{"compound": "Ba2GaAsO", "space_group": "P2_1/m, monoclinic", "system": "temperature: 600 K", "method": "r²SCAN+rVV10", "median free path (heat carriers) [nm]": 5.8, "median speed (heat carriers) [km/s]": 1.8, "median lifetime (heat carriers) [ps]": 2.9}
{"compound": "TlV3O8", "space_group": "P2_1/m, monoclinic", "method": "DFT-r2SCAN", "mean phonon frequency (Tl) [cm-1]": 37, "mean phonon frequency (V) [cm-1]": 363, "mean phonon frequency (O) [cm-1]": 444}
{"compound": "CaAg2Ge2", "space_group": "I4/mmm, tetragonal", "method": "DFT-r2SCAN", "phonon energy below which half of the resistivity at 77 K lies [meV]": 10}
{"compound": "γ-InSe", "space_group": "R3m", "system": "at 600 K", "method": "r²SCAN+rVV10", "median speed (heat carriers along the best direction) [km/s]": 1.4, "median lifetime (heat carriers along the best direction) [ps]": 18}